First-principles data

Q: What does DFT (PBEsol) give for orthorhombic CrN4Nb2W [Amm2] (+2% biaxial strain in the (001) plane)?
A: The a-axis length is 2.927 Å, the lattice constant b is 5.705 Å, the lattice parameter c is 9.780 Å, the crystallographic density D_x is 9.714 g/cm³, the mean nearest-neighbour distance is 2.158 Å and the shortest N–neighbor distance in the first coordination shell is 2.147 Å.

Task: estimate the DFT (LDA) result for cubic Ba2S6SbSc [Fm-3m].
Answer: a-axis length 9.800 Å, crystallographic density D_x 4.473 g/cm³ and mean nearest-neighbour distance 2.647 Å